Mg4Ti2SiGeN8 (Pm) / LDA (remark: doubtful: it includes the strain energy of another functional's geometry) / formation energy from the elements -1.30 eV/atom
Mo6NbTaTi (P312, trigonal) / LDA (remark: doubtful: it includes the strain energy of another functional's geometry) / formation energy from the elements -0.10 eV/atom
ScYRb2S4 (P-3m1, trigonal) / BEEF-vdW (remark: doubtful: it includes the strain energy of another functional's geometry) / formation energy from the elements -1.88 eV/atom
Y3NiIn5 (P-62m) / PET-OMat-S (machine-learned potential) / formation energy from the elements -0.50 eV/atom
AlZnMg3 (C2/m, monoclinic) / r²SCAN / formation energy from the elements 0.02 eV/atom
ordered Ba0.75Sr0.25Si2 (P-3m1, trigonal) / PBEsol / formation energy from the elements -0.43 eV/atom
WTe2 (tungsten telluride) (Pmn21, orthorhombic), 2D sheet, layer count 1 / rev-vdW-DF2 / formation energy from the elements 0.08 eV/atom
Heusler GaRu2Mn (Fm-3m, cubic) / PBEsol (remark: not the ground state) / formation energy from the elements -0.23 eV/atom
Ni5Rh3 (Cmmm, orthorhombic) / rMS-RPBEl (remark: doubtful: it includes the strain energy of another functional's geometry) / formation energy from the elements 0.06 eV/atom
ordered Cs0.5K0.5AcCl4 (Imma, orthorhombic) / PBEsol / formation energy from the elements -2.33 eV/atom
Cu6Ag (R-3, rhombohedral) / r²SCAN / formation energy from the elements 0.07 eV/atom
HgPdCs2Cl6 (I4/mmm, tetragonal) / PBEsol / formation energy from the elements -1.25 eV/atom
hexagonal GaYO3 (P63cm, hexagonal) / r²SCAN / formation energy from the elements -3.00 eV/atom
Co5Mo3 (Cmmm, orthorhombic) / PBEsol / formation energy from the elements 0.02 eV/atom
NbZr3HfN5 (Imm2, orthorhombic) / r²SCAN / formation energy from the elements -1.83 eV/atom
BeMgGe2P4 (I-4, tetragonal) / SG4 / formation energy from the elements -0.21 eV/atom